Computed values

| Compound | Symmetry | System | Theory | Result | observed |
|---|---|---|---|---|---|
| MgVI4 | P2/m, #10 | - | r²SCAN+D3(BJ) | lattice constant a 6.808 Å; lattice constant b 4.116 Å; lattice constant c 7.107 Å; density 4.860 g/cm³; mean distance to the nearest neighbour 2.864 Å; β of the conventional cell 90.01 ° | - |
| Sr2HfRhO6 | Fm-3m, #225 | at 10 gigapascals | r²SCAN | lattice constant a 7.882 Å; density 7.496 g/cm³; mean distance to the nearest neighbour 2.114 Å; mean distance from the Rh site to its 6 nearest neighbours 1.938 Å | - |
| Hf5S6Te4 | P3m1 | - | r²SCAN+D3(BJ) | lattice constant a 3.749 Å; lattice constant c 31.37 Å; density 6.937 g/cm³; mean distance to the nearest neighbour 2.626 Å; shortest distance from Hf to its first shell of neighbours 2.524 Å; longest distance from Hf to its first shell of neighbours 2.565 Å | - |
| Ag9Cu3Sn4 | Pm, #6 | ε_biax = -4.5% in the (010) plane | r²SCAN | lattice constant a 5.760 Å; lattice constant b 4.921 Å; lattice constant c 9.638 Å; density 9.947 g/cm³; mean distance to the nearest neighbour 2.743 Å; shortest distance from Ag to its first shell of neighbours 2.687 Å | - |
| GaAl3BAs5 | R3m | R3m order with 14% unlike pairs | HSE06 | lattice constant a 3.895 Å; lattice constant c 48.02 Å; density 4.234 g/cm³; mean distance to the nearest neighbour 2.336 Å | - |
| LuVPO | Pmma | - | HSE06 | lattice constant a 5.631 Å; lattice constant b 4.110 Å; lattice constant c 5.939 Å; density 6.593 g/cm³; mean distance to the nearest neighbour 2.245 Å; shortest distance from Lu to its first shell of neighbours 2.103 Å | - |
| Cu2In5GaP4S4 | I-42m, #121 | - | HSE06 | lattice constant a 5.708 Å; lattice constant c 22.47 Å; density 4.641 g/cm³; mean distance to the nearest neighbour 2.411 Å | - |
| FeTi2Si2 | Immm, #71 | - | r²SCAN | lattice constant a 3.632 Å; lattice constant b 4.953 Å; lattice constant c 7.616 Å; density 5.037 g/cm³; mean distance to the nearest neighbour 2.381 Å; shortest distance from Si to its first shell of neighbours 2.234 Å | - |
| Sr2ZnPBi | Cmc21, #36 | - | r²SCAN | lattice constant a 4.439 Å; lattice constant b 16.46 Å; lattice constant c 7.997 Å; density 5.462 g/cm³; mean distance to the nearest neighbour 2.806 Å; shortest distance from Bi to its first shell of neighbours 2.970 Å | - |
| tetragonal bismuth titanate | - | at 7.5 gigapascals | r²SCAN | lattice constant a 3.780 Å; lattice constant c 31.84 Å; density 8.551 g/cm³; mean distance to the nearest neighbour 2.017 Å; shortest distance from Bi to its first shell of neighbours 2.268 Å; longest distance from Bi to its first shell of neighbours 2.855 Å | Bi4Ti3O12 (Aurivillius, I4/mmm) at ambient pressure: a = 3.866 Å; Bi4Ti3O12 (tetragonal, I4/mmm) at ambient pressure: density 7.96 g/cm³ |
| WTi2S2Se4 | P3m1, #156 | - | r²SCAN+D3(BJ) | lattice constant a 3.354 Å; lattice constant c 19.50 Å; density 5.763 g/cm³; mean distance to the nearest neighbour 2.505 Å | - |
| Cu2CdGeSe2Te2 | C2, #5 | ε_biax = -2.4% in the (010) plane | HSE06 | lattice constant a 12.62 Å; lattice constant b 6.169 Å; lattice constant c 5.844 Å; density 5.913 g/cm³; mean distance to the nearest neighbour 2.480 Å; shortest distance from Se to its first shell of neighbours 2.392 Å | - |